{"compound": "a shorted capacitor of tetragonal (P4mm) BaTiO3 (001) between SrO-ended SrRuO3(001) electrodes", "system": "17 cation planes thick, ending in TiO2, cubic perovskite SrRuO3 strained to fit the film, abrupt single-domain model, with Hf in place of all the outermost cations at its top interface, at the top electrode", "method": "spin-polarized r2SCAN+rVV10 on geometries relaxed without spin", "remark": "the same calculation in r2SCAN+rVV10 missed its lab check; includes any change in the interface's bonding", "change in the interfacial barrier EC − EF on ferroelectric switching (P away from minus toward the electrode) [eV]": 0.62}
{"compound": "amorphous SiO₂ with 4.1×10¹⁴ OH/cm²", "system": "phenylphosphonic acid adsorbed, 1.45 nm² periodic slab model", "method": "r2SCAN+rVV10", "remark": "one patch of a glass that a learned potential made; the slab has a lower form", "closest O···H contact, O of the molecule to H of the surface [Å]": 1.65, "closest H···O contact, H of the molecule to O of the surface [Å]": 1.83, "net molecular charge in the adsorbed state (Bader partitioning) [e]": 0.06}
{"compound": "non-crystalline InGaZnO₄ formed by cooling at 270 kelvin per picosecond", "system": "O atom (neighbours Ga at 1.89 Å (which has 4 O), In at 2.15 Å (6 O), In at 2.30 Å (5 O), In at 2.37 Å (4 O); 2.45 Å from the defect) at interstitial H (charge -1; as H on metal; nearest metals In at 1.9 Å, In at 1.9 Å, Zn at 2.9 Å, Ga at 3.1 Å and Zn at 3.7 Å)", "method": "HSE06 ΔSCF on r2SCAN geometries", "remark": "not checked against measurements; a learned potential made the glass; usually not the lowest form at this charge; without the cell's charged background, about 0.2 eV higher per unit of positive charge", "core-electron binding energy shift ΔCEBE of O 1s from the O mean in the defect-free film [eV]": -0.31}
{"compound": "gas-phase dissociative electron attachment e⁻ + LaCl3(OMe2) → LaCl2(OMe2)⁻ + Cl", "method": "B2GP-PLYP-D3(BJ)//ωB97X-D3(BJ)", "remark": "not checked against measurements", "thermochemical threshold at 0 K [eV]": 4.92}
{"compound": "aqueous Si(OSiH₃)₂(OH)-OSiH₃ + H₂SO₄ reaction (Si–O cleavage, SiO₂ cluster model)", "system": "explicit solvation by 3 extra waters, 1 molar etchant in preassociated form, associative channel", "method": "LC-ωPBE-D3(BJ)/SMD//B3LYP-D4", "remark": "this method missed its lab check; the change with temperature is unreliable", "log10 of the per-bond transition state theory rate in s⁻¹ at 80 °C with 1 M preformed etchant complex": 0.9, "log10 of the per-bond transition state theory rate in s⁻¹ at 160 °C with 1 M preformed etchant complex": 1.2}
{"compound": "fluorine substituting for oxygen in amorphous indium gallium zinc oxide (In:Ga:Zn = 1:2:1)", "system": "at an O site with original bond lengths of 1.85 and 1.86 Å (Ga–O) and 2.22 Å (In–O)", "method": "HISS", "remark": "a learned potential made the glass; not checked against measurements; one site in one model", "(1-/1+) level's depth below the conduction band minimum [eV]": -0.27}
{"compound": "(100) surface of Si₀.₅Ge₀.₅ whose dimers each carry OH on silicon and H on germanium, on alternate sides of the row", "system": "etch step (*Ge)(*GeH)(*Si)Si(OH) + HF(g) → (*Ge)(*Si)SiF(OH) + *GeH2 (HF breaking the Si-Ge dimer bond), initial coordination shell of Si: O at 1.66 Å, Si at 2.36 Å, two Ge at 2.40 and 2.46 Å, rupture of the 2.46 Å bond, supercell area 1.22 nm²", "method": "r2SCAN+rVV10", "remark": "this method missed its lab check on barriers; one random arrangement of the alloy", "intrinsic activation barrier (referenced to the adsorbed reactants) [eV]": 1.60, "TS energy relative to isolated reactants [eV]": 0.94, "Ea (reverse) [eV]": 2.45}
{"compound": "zincblende CdS", "space_group": "F4̄3m, #216", "system": "C on the S site (C_S)", "method": "DD-RSH-CAM", "zero-phonon line (ZPL) for hole capture at q = -1 [eV]": 1.68, "relaxation energy for hole capture in charge state -1 [eV]": 0.54, "average phonon energy for hole capture in charge state -1 [meV]": 25, "lower bound on the HR factor for hole capture at charge -1": 21.1, "crossing-point barrier for nonradiative multiphonon hole capture by the center in charge state -1 [eV]": 0.61, "emission maximum assuming radiative hole capture by a center of charge -1 [eV]": 1.14}
{"compound": "gaseous CoCl2(PMe3)⁻", "system": "triplet, anion of: dichloro(trimethylphosphine)cobalt", "method": "ωB97X-D3(BJ)", "zero-point energy [eV]": 3.168}
{"compound": "reaction Ni(acac)2(g) + 2/3 Si3H8(g) → NiSi2(s) + 3 C2H2(g) + 4 CO(g) + 20/3 H2(g)", "system": "acac: acetylacetonate", "method": "r2SCAN+rVV10//rev-vdW-DF2", "remark": "this method missed its lab check, putting depositions too far uphill", "ΔEel for the reaction [eV]": 13.04, "thermodynamic driving force as ΔG of reaction at 200 °C, each gas at 1 bar [eV]": 3.60, "thermodynamic driving force as ΔG of reaction at 300 °C, each gas at 1 bar [eV]": 1.95, "thermodynamic driving force as ΔG of reaction at 400 °C, each gas at 1 bar [eV]": 0.29}
{"compound": "an isolated pair of neutral Be and Ti atoms", "system": "lowest electronic state found, spin-unrestricted", "method": "scalar-relativistic PBE0", "remark": "unlike r2SCAN's", "difference between the numbers of majority- and minority-spin electrons at 0.2 Å": 0.00, "difference between the numbers of majority- and minority-spin electrons at 0.25 Å": 0.00, "difference between the numbers of majority- and minority-spin electrons at 1.5 Å": 0.00}
{"compound": "cation-anion co-doped Hf₀.₅Zr₀.₅O₂ (Nb on 6.25% of metal sites, N on 3.12% of anion sites) in the antipolar orthorhombic Pbca phase", "system": "fully relaxed Hf₁₅Zr₁₅Nb₂O₆₂N₂ supercell, one special quasi-random structure", "method": "HSE06 on r2SCAN+rVV10 geometries", "remark": "not checked against measurements", "ΔE relative to the polar Pca2_1 phase [meV per formula unit]": -8.6}
{"compound": "CHCCCHCHC* dissociation into CHCHCCCH* and C* on the Ni/Si-terminated NiSi(111) surface", "method": "r2SCAN+rVV10//rev-vdW-DF2", "remark": "not checked against measurements; the surface itself rearranges", "ΔEr (each adsorbed species calculated separately) [eV]": -0.10}
{"compound": "aqueous cleavage of the Si-C bond of Si(OH)3-CH2NH2 (a cluster model of a low-k film, as made or after a plasma) by OH⁻", "system": "microsolvated by 3 extra waters, 1 mol/L etchant, associative route", "method": "ωB97M-V/SMD//B3LYP-D4", "remark": "this method missed its lab check", "free energy of the pre-reaction complex with respect to the isolated reactants at 25 °C [kJ mol⁻¹]": -10.3, "Gibbs free energy change at 25 °C from the separated reactants to transition state 1 (Si-O bond-forming step) [kJ mol⁻¹]": 68.6, "Gibbs free energy of the intermediate (adduct) relative to the separated reactants at 25 °C [kJ mol⁻¹]": 42.3, "free energy of the second transition state (Si–C bond breaking and hydrogen transfer) relative to the isolated reactants at 25 °C [kJ mol⁻¹]": 90.1, "G(product complex) − G(separated reactants) at 25 °C [kJ mol⁻¹]": -123.4}
{"compound": "gas-phase reaction RuCl₄⁻ → RuCl₃ + Cl⁻", "method": "ωB97M-V//ωB97X-D3(BJ)", "remark": "not checked against measurements", "dissociation energy D_0 [eV]": 3.06}
{"compound": "CH₃C(CH)OH* dissociation to CH₃C(C)OH* + H* at the (211) surface of iridium", "method": "harmonic transition-state theory on RPBE//rev-vdW-DF2", "log₁₀ of the forward rate constant kf (s⁻¹) at 200 °C": 5.3, "log₁₀ of the forward rate constant kf (s⁻¹) at 300 °C": 6.6, "log₁₀ of the forward rate constant kf (s⁻¹) at 400 °C": 7.6, "log₁₀(k_−1/s⁻¹), reverse step, per site with θ = 1 for each reacting adsorbate, T = 300 °C": 4.4}
{"compound": "amorphous Al2O3 on amorphous Si3N4", "system": "Al atom (bonded to 5 O at 1.82 to 1.92 Å; 4.6 Å into the amorphous Al2O3 from the interface) in a stack", "method": "HSE06 ΔSCF", "remark": "atoms' shifts narrowly missed their lab check; one small model of the interface; the frozen core made Al's shifts 12% off in test molecules", "Al 2p chemical shift from the average binding energy in the bulk-like region of the amorphous Al₂O₃ [eV]": 0.32}
{"compound": "bare C54-phase TiSi₂(001)", "system": "reaction Ru(tmm)(CO)3 → Ru(tmm)(CO)2* + CO* (Ru(tmm)(CO)3 = tricarbonyl(trimethylenemethane)ruthenium) at a full inhibitor layer of butanethiol (bound by BuSH → C4H9S* + H*; 5.1 per nm²), 1.57 nm² surface unit cell, gas-phase pressure of 10 Pa", "method": "transition-state theory on r2SCAN+rVV10", "remark": "not checked against measurements; a surface atom is drawn up, over an unknown barrier; from a constrained structure, not a true saddle; other bonds change too; the slab has a lower form; with estimated vibrations", "log₁₀ of the Arrhenius prefactor for the surface reaction starting from the adsorbed state, in s⁻¹, at 250 °C": 11.4, "log10[k(250 °C)/s⁻¹] for the adsorbed precursor state reacting": -26.2}
{"compound": "P adsorbed on Al(111)", "system": "2.0 P/nm², most stable site", "method": "r2SCAN+rVV10 on rescaled rev-vdW-DF2 geometries", "remark": "the same calculation in rev-vdW-DF2 missed its lab check on pure metals", "phosphorus adsorption energy ΔE_ads referenced to PH₃(g) − 3/2 H₂(g) (negative values are exothermic) [eV]": -0.94}
{"compound": "gaseous Rh(CO)(PF3)⁻", "system": "anion of: carbonyl(trifluorophosphine)rhodium", "method": "ωB97M-V//ωB97X-D3(BJ)", "ground-state spin multiplicity (2S + 1)": 1}
{"compound": "gaseous fluorine (F2)", "system": "F atom (bonded to F; one of 2 alike), molecule in isolation", "method": "r2SCAN on r2SCAN+rVV10 geometries", "ground-state q_Bader(F) [e]": 0.00, "F Bader charge (core-hole state, incl. hole charge) [e]": 0.49}
{"compound": "Mo", "space_group": "Im-3m", "system": "free-standing 0.63 nm thick (100) film, 4 atomic layers, with 10.1 Cl atoms/nm² adsorbed in an ordered layer on the top face", "method": "PBEsol on rescaled r2SCAN geometries", "remark": "this method missed its lab check on elements' work functions", "average work function of the top and bottom surfaces [eV]": 4.37}
{"compound": "clean Ru(0001)", "system": "reaction Ta(NMe2)5 → C10H29N5Ta* + H* (by C-H scission; Ta(NMe2)5 = pentakis(dimethylamido)tantalum) at a full inhibitor layer of butanethiol (bound by BuSH → C4H9S* + ½ H2; 5.7 per nm²), less one molecule per cell,, 1.57 nm² surface unit cell, gas-phase pressure of 10 Pa", "method": "transition-state theory on optB88-vdW//r2SCAN+rVV10", "remark": "not checked against measurements; from a constrained structure, not a true saddle; with estimated vibrations", "Arrhenius activation energy at 250 °C, relative to the adsorbed state [eV]": 4.48, "log10[k(250 °C)/s⁻¹] for the adsorbed precursor state reacting": -33.6, "log10 γ (γ = reaction probability per collision) at 250 °C": -44.9}
{"compound": "aqueous equilibrium [Ag(CN)3]²⁻ + CN⁻ ⇌ [Ag(CN)4]³⁻", "system": "ligand, in any protonation state: cyanide", "method": "ωB97M-V/SMD//B3LYP-D4 with no outer waters", "remark": "this method missed its lab check; the method's mean absolute error on like measurements is 8.1 log units", "base-10 logarithm of the binding constant K at 25 °C": -1.6, "standard Gibbs free energy change for the reaction at 25 °C [kJ mol⁻¹]": 9.2}